DFT results

DFT (r2SCAN) gives AgAuAl2O4 in P-6m2 a hole mass (harmonic mean over directions) of 0.482 m_e.
DFT-PBEsol gives trigonal LaBiO2S in P3m1, No. 156 (remark: doubtful) a hole mass (harmonic mean over directions) of 1.043 m_e.
PBEsol+D3(BJ) predicts that trigonal BaBi2O6 in P-31m, No. 162 (remark: doubtful) has a hole mass (harmonic mean over directions) of 2.857 m_e.
DFT (r2SCAN) gives LuGaCO in R-3m a hole mass (harmonic mean over directions) of 0.292 m_e.
DFT-PBEsol predicts that tetragonal Cu2ScAlS4 in I-42m, No. 121 (remark: doubtful) has a hole mass (harmonic mean over directions) of 1.232 m_e.
DFT-PBEsol predicts that orthorhombic NbVO5 in Pmn21, No. 31 has a hole mass (harmonic mean over directions) of 2.166 m_e.
LDA (VWN) predicts that trigonal lanthanum oxytelluride in P-3m1, No. 164 has a hole mass (harmonic mean over directions) of 0.544 m_e.
DFT (r2SCAN) gives monoclinic La2ScIn3Te6 in Cm, No. 8 a hole mass (harmonic mean over directions) of 0.248 m_e, a highest zone-centre vibration of the computed cell of 186.2 cm⁻¹ and an energy of mixing from ScInTe2 and LaInTe2 in the R3m structure of 13.18 meV/atom.
r²SCAN+D3(BJ)-ATM predicts that hexagonal Mg4Ta2O9 in P63/m, No. 176 (remark: doubtful) has a hole mass (harmonic mean over directions) of 2.333 m_e.
DFT (r2SCAN) predicts that triclinic Cs2Ag2ZrS3Se in P1, No. 1 (remark: doubtful) has a hole mass (harmonic mean over directions) of 0.893 m_e.
DFT (r2SCAN) predicts that trigonal Na6OTe2 in P-3m1, No. 164 (remark: doubtful) has a hole mass (harmonic mean over directions) of 1.063 m_e.
PBEsol+U gives tetragonal CaBeSi2N4 in I-4, No. 82 a hole mass (harmonic mean over directions) of 4.048 m_e.
DFT (r2SCAN) predicts that BaSnBiTaO6 in Cm (remark: doubtful) has a hole mass (harmonic mean over directions) of 1.530 m_e.
AM05 predicts that orthorhombic Li2MgCdBiSb in Pmm2, No. 25 (remark: doubtful: the gap is so narrow that the bands may be inverted) has a hole mass (harmonic mean over directions) of 0.065 m_e.
WC predicts that Cs3Li3As2 in R-3m (remark: doubtful) has a hole mass (harmonic mean over directions) of 1.625 m_e.
DFT-PBEsol predicts that monoclinic CsRb2InBr4 in P2/m, No. 10 (remark: doubtful) has a hole mass (harmonic mean over directions) of 2.021 m_e.
WC predicts that Cs2NaIrCl6 in Fm-3m has a hole mass (harmonic mean over directions) of 2.721 m_e.
hybrid DFT (HSE06) predicts that monoclinic Na2LiAgAu2C6 in C2, No. 5 has a hole mass (harmonic mean over directions) of 1.057 m_e, a shear modulus (Hill average) of 17.02 GPa, a Young's modulus (Hill average) of 44.22 GPa, a highest zone-centre vibration of the computed cell of 2064 cm⁻¹, an energy of mixing from Na2LiAg3C6 and Na2LiAu3C6 in the R32 structure of -1.701 meV/atom and a Poisson's ratio (Hill average) of 0.299.
DFT (LDA) gives tetragonal Cu2GaBSe4 in I-4, No. 82 a hole mass (harmonic mean over directions) of 0.375 m_e, a shear modulus (Hill average) of 41.35 GPa, a Young's modulus (Hill average) of 107.9 GPa, a highest zone-centre vibration of the computed cell of 552.5 cm⁻¹, an energy of mixing from CuGaSe2 and CuBSe2 in the I-42d structure of 10.99 meV/atom and a Poisson's ratio (Hill average) of 0.304.
DFT (LDA) gives monoclinic Ag6AsPS8 in Pm, No. 6 a hole mass (harmonic mean over directions) of 0.796 m_e.
mTASK predicts that Cs2AlCl5 in P4/mmm (remark: doubtful) has a hole mass (harmonic mean over directions) of 2.779 m_e.
DFT (r2SCAN) gives monoclinic Na2ScSbS4 in P2/m, No. 10 (remark: doubtful) a hole mass (harmonic mean over directions) of 0.781 m_e.
HISS predicts that trigonal AgCaYF6 in P3, No. 143 (remark: doubtful) has a hole mass (harmonic mean over directions) of 6.245 m_e.
BEEF-vdW predicts that cubic Ca4Zr3PbO12 in Im-3m, No. 229 has a hole mass (harmonic mean over directions) of 1.377 m_e, a shear modulus (Hill average) of 73.55 GPa, a Young's modulus (Hill average) of 188.4 GPa, an elastic constant C11 of 285.2 GPa and an elastic constant C12 of 71.94 GPa.